Calculated properties

[r2SCAN+rVV10] SiH4 precursor or reactant on a dried a-SiO2 film surface with strained, exposed Si and 1.4 free OH/nm², molecular adsorption, coverage 0.69 nm⁻² (remark: one small patch, and a learned potential made the glass; the surface is metastable, as it has a lower form; at best metastable, as a reacted form is lower in r2SCAN+rVV10): substrate deformation energy E_def,sub = 0.02 eV, deformation energy of the adsorbate = 0.00 eV, interaction energy between the distorted adsorbate and distorted surface = -0.29 eV, nonlocal correlation contribution to the adsorption energy (dispersion) = -0.17 eV, ZPE change on adsorption = 0.06 eV, highest adsorbate harmonic frequency = 2249 cm-1
[r2SCAN+rVV10] Hf(OtBu)4 adsorbed on amorphous Al2O3 with 7.2 OH per nm², molecular adsorption, coverage 0.45 nm⁻² (remark: partly dissociated, with a bond stretched by over 18%; one small patch, and a learned potential made the glass; the surface is metastable, as it has a lower form; a bond of the surface opens): substrate deformation energy E_def,sub = 1.58 eV, deformation energy of the adsorbate = 2.48 eV, interaction energy between the distorted adsorbate and distorted surface = -6.19 eV, nonlocal correlation contribution to the adsorption energy (dispersion) = -1.16 eV